Computed values

Q: What does RPBE//r2SCAN+rVV10 give for the reaction O-H* + Ir(acac)3 → O-Ir(acac)2* + Hacac (first ligand exchange) on hydroxylated monoclinic HfO2(-111) with 2.3 terminal and 2.3 bridging OH/nm² (surface supercell of 1.31 nm²) (remark: r2SCAN+rVV10 missed its lab check on barriers; crowded by its periodic images)?
A: The activation barrier from the adsorbed state is 1.83 eV and the reverse barrier (from the adsorbed state) is 1.63 eV.

Q: What does HSE06-D3(BJ)//r2SCAN+rVV10 give for the reaction C2H4(g) → C2H4* (addition to dangling bonds; one C atom bonds to each site) at the two atoms of one dimer (bare Si and bare Si) on clean Si(001)-(2×1) (surface supercell of 2.36 nm²) (remark: r2SCAN+rVV10 missed its lab check on barriers)?
A: The activation barrier from the adsorbed state is 0.10 eV, the ΔE_TS with reactants at infinite separation as reference is -0.77 eV and the E_a,rev is 1.60 eV.

Task: estimate the HSE06-D3(BJ)//r2SCAN+rVV10 result for the etch step (*O)3Si(OH) + HCl(g) → (*O)2SiCl(OH) + *OH (HCl breaking the Si-O back bond) on a-SiO2 slab with a trimethylsilyloxy surface density of 2.1/nm² and a surface OH density of 2.1/nm² (scission of the 1.65 Å bond at the Si with starting Si-O bonds of 1.61, 1.61, 1.62 and 1.65 Å, in-plane cell area 1.45 nm²) (remark: r2SCAN+rVV10 missed its lab check on barriers; one patch of a glass that a learned potential made; one site of one small amorphous model; the reference surface relaxed to a lower form).
Answer: energy barrier from the adsorbed reactants to the transition state 2.06 eV, saddle-point energy relative to the separated-reactant asymptote 1.73 eV, E_a,rev 0.22 eV and overall barrier height (largest energy of any state relative to any preceding state) 2.06 eV

Task: estimate the RPBE//r2SCAN+rVV10 result for the reaction AsH3(g) → AsH2* + H* (dissociative adsorption; AsH2 goes to the Ga atom and H to the N atom) at two bonded surface atoms (bare Ga and bare N) on unpassivated clean GaN(10-10) surface (surface supercell of 1.32 nm²) (remark: r2SCAN+rVV10 missed its lab check on barriers; a higher saddle may lie on the way).
Answer: activation barrier from the adsorbed state 0.70 eV, ΔE_TS with reactants at infinite separation as reference 0.45 eV and E_a,rev 2.36 eV

Q: What does optB88-vdW//r2SCAN+rVV10 give for the reaction [C5H14NSi]* + Hf(NEtMe)4 → NEtMe* + [C5H14NSi]Hf(NEtMe)3* (Hf(NEtMe)4 = tetrakis(ethylmethylamido)hafnium) at a full inhibitor layer of (dimethylamino)trimethylsilane (bound by SiMe3(NMe2) → SiC5H14N* + ½ H2; 2.0 per nm²) on clean W(110) surface (supercell area of 1.48 nm²) (remark: not checked against measurements; from a constrained structure, not a true saddle; its electronic state is in doubt)?
A: The E_a from the adsorbed state is 2.59 eV.

Q: What does HSE06-D3(BJ)//r2SCAN+rVV10 give for the ligand transfer O* + SO2Cl2 → O-SO2Cl* + Cl*, which hands Cl to a top Ga atom (originally bonded to 3 O) on clean β-Ga2O3(010) surface (cell area 1.37 nm²) (remark: not checked against measurements; the surface is metastable, as it has a lower form)?
A: The intrinsic activation energy (relative to the adsorbed reactant) is 0.49 eV, the saddle-point energy relative to the separated reactants is -0.56 eV, the reverse reaction barrier is 3.45 eV and the highest overall barrier between any state and a later state on the energy profile is 0.49 eV.

Q: What does rev-vdW-DF2//r2SCAN+rVV10 give for the reaction Ge (second layer) + Si (top layer) → Ge (top layer) + Si (second layer) (direct exchange between the top two layers; the two bonded atoms swap places directly, with no adatom or vacancy to help) on clean Si(001)-(2×1) (surface supercell of 2.36 nm²) (remark: not checked against measurements; a bare dimer is flat rather than buckled in some state)?
A: The activation barrier is 1.34 eV and the E_a,rev is 1.54 eV.

Q: What does optB88-vdW//r2SCAN+rVV10 give for the reaction Ru(dmbd)(CO)3 → Ru(dmbd)(CO)2* + CO* (Ru(dmbd)(CO)3 = tricarbonyl(2,3-dimethylbutadiene)ruthenium) at a full inhibitor layer of pyridine (bound by pyridine → C5H4N* + ½ H2; 4.5 per nm²), less one molecule per cell, on clean TiN(100) surface (supercell area of 1.78 nm²) (remark: not checked against measurements; its electronic state is in doubt)?
A: The E_a from the adsorbed state is 1.46 eV.

Task: estimate the HSE06-D3(BJ)//r2SCAN+rVV10 result for the reaction H(g) + F* → HF(g) (abstraction by a radical) at a surface C atom on otherwise H-terminated 4H-SiC(000-1) (H on an adjacent C atom, 0.98 nm² surface cell) (remark: r2SCAN+rVV10 missed its lab check on barriers).
Answer: E_a (from the adsorbed state) 0.64 eV, saddle-point energy relative to the reactant asymptote 0.61 eV, reverse barrier from the adsorbed products 2.65 eV and overall energy barrier including desorption (largest rise from any state to a subsequent one) 0.64 eV

Q: What does rev-vdW-DF2//r2SCAN+rVV10 give for the etch step *IrF3 + *F → IrF4(g) (the Ir is an adatom, and takes F from the terrace) on Ir(111) with its terrace covered by 1.0 F per nm² (cell area 1.02 nm²) (remark: not checked against measurements; a higher saddle may lie on the way; a structure isn't fully relaxed)?
A: The activation barrier is 0.81 eV and the reverse barrier from the adsorbed products is 0.26 eV.

Q: What does r2SCAN+rVV10 give for the reaction O-H* + HfCp2Me2 → O-Hf(C5H5)2Me* + CH4 (HfCp2Me2 = bis(cyclopentadienyl)dimethylhafnium) on a-TiO2 slab with 4.1 surface OH per nm² (supercell area of 1.46 nm²) (remark: this method missed its lab check on barriers; one patch of a glass that a learned potential made)?
A: The E_a from the adsorbed state is 0.32 eV and the ΔE‡ relative to the separated reactants is -0.77 eV.

Q: What does r2SCAN+rVV10 give for the reaction O-H* + SiH2(NEt2)2 → O-SiH2(NEt2)* + HNEt2 (first ligand exchange) on monoclinic ZrO2(-111) ALD starting surface with 4.5 bridging hydroxyls (OH) per nm² (surface supercell of 1.33 nm²) (remark: this method missed its lab check on barriers; a higher saddle may lie on the way)?
A: The activation barrier from the adsorbed state is 0.38 eV, the ΔE_TS with reactants at infinite separation as reference is -1.49 eV and the overall energy barrier including desorption (largest rise from any state to a later one) is 1.31 eV.

Q: What does RPBE//r2SCAN+rVV10 give for the reaction O-H* + SiH3(NSi2H6) → O-SiH3* + disilazane (first ligand exchange) on hydroxylated α-Al2O3(0001) surface (15.3 bridging OH nm⁻²) (surface supercell of 1.37 nm²) (remark: r2SCAN+rVV10 missed its lab check on barriers)?
A: The activation barrier from the adsorbed state is 1.14 eV, the ΔE_TS with reactants at infinite separation as reference is 1.50 eV, the reverse barrier from the adsorbed products is 1.44 eV and the overall energy barrier including desorption (largest rise from any state to a later one) is 1.52 eV.

Q: What does HSE06-D3(BJ)//r2SCAN+rVV10 give for the etch step (*N)3Si(OH) + H2O(g) → (*N)2Si(OH)2 + *NH (H2O breaking the Si-N back bond, with a neighbouring group of the surface as the proton's relay) on non-crystalline Si3N4 with surface concentrations [NH2] = 4.3 nm⁻² and [NH] = 4.3 nm⁻² (fourfold-coordinated Si, initially 1.65 Å from O and 1.74/1.75/1.77 Å from its N neighbors, 1.75 Å bond dissociates, 1.16 nm² simulation cell) (remark: r2SCAN+rVV10 missed its lab check on barriers; its edge-sharing tetrahedra may be unusually reactive; one patch of a glass that a learned potential made; one site of one small amorphous model; the surface is metastable, as it has a lower form)?
A: The energy barrier from the adsorbed reactants to the transition state is 2.25 eV, the saddle-point energy relative to the separated-reactant asymptote is 1.69 eV and the E_a,rev is 2.28 eV.

Q: What does rev-vdW-DF2 on r2SCAN+rVV10 geometries give for the reaction Si-N + H2O → Si-OH + H-N of one molecule with one Si-N bond in a-SiN:H with 20 at.% H (Si44N62H26 model) (a single typical 1.8 Å bond between the attacked Si (bound to 4 N) and the leaving N (bound to 3 Si, angles to the bond 113° and 140°)) (remark: barely checked against measurements; the glass is a bond-switching model; probably about 0.2 eV too low, to judge by coupled cluster on molecules; the attacked bond doesn't fully break)?
A: The barrier height from the molecule's lowest-energy configuration adjacent to the bond is 2.20 eV.

Task: estimate the optB88-vdW//r2SCAN+rVV10 result for the reaction Ru(C6H6)(chd) → C12H13Ru* + H* (by C-H scission; Ru(C6H6)(chd) = (benzene)(1,3-cyclohexadiene)ruthenium) on bare Co(0001) (0.84 nm² cell) (remark: r2SCAN+rVV10 missed its lab check on barriers; a higher saddle may lie on the way; crowded by its periodic images; the adsorbed molecule has a nearly broken bond).
Answer: E_a from the adsorbed state 1.16 eV